DFT results

We ran DFT-HSE06 on silicon replacing gallium (Si_Ga) (site 3 of 3) in Ga4 Ir1 La2 Pt3 in C222, No. 21 (1 in 12) and found that its electronic density of states near the Fermi level (within about 0.4 eV) is 0.441 states/eV per atom.
When a neutral palladium vacancy (V_Pd) (site 1 of 3) in Fe1 Pd3 in I4/mmm, No. 139 (32-atom cell) is calculated with DFT-HSE06, the electronic density of states near the Fermi level (within about 0.4 eV) is 0.375 states/eV per atom, the DOS spin polarization near E_F is -46.78 %, the M_tot per cell is 35.5 μB and the maximum atom-resolved spin moment is 3.835 μB.
When B1 Fe1 Sr1 in P4/nmm, No. 129 is calculated with MS-B86bl, the electronic density of states near the Fermi level (within about 0.4 eV) is 0.546 states/eV per atom, the DOS spin polarization near E_F is -31.61 % and the maximum atom-resolved spin moment is 0.930 μB.
When a neutral iridium vacancy (V_Ir) (site 2 of 2) in Ir6 Nb1 W1 in P-6m2, No. 187 (24-atom cell) is calculated with DFT-r2SCAN, the electronic density of states near the Fermi level (within about 0.4 eV) is 0.457 states/eV per atom.